delafossite CoO₂Pd, at 10 GPa by r2SCAN → volumetric change -4.015 %